Computed values

[PBEsol ΔSCF on r2SCAN+rVV10 geometries] pristine tungsten (110) substrate, surface W atom (bonded to 10 W, and to C of the adsorbate; level with the adsorbate-free surface's top heavy atom; one of 2 alike) beside reacted InMe3 (split into CH3In (on W) and 2 × CH3 (on W)), surface coverage 0.88 nm⁻² (remark: its lab check passed, but had no case like this; other products may be lower): EB(W 4f7/2) (EF = 0, calibrated to one experimental line) = 31.20 eV, W 4f7/2 core-level shift with respect to the substrate line = -0.19 eV